r2SCAN+rVV10 gives Sr2AuSb [Fm-3m] a formation energy of -1.05 eV per atom.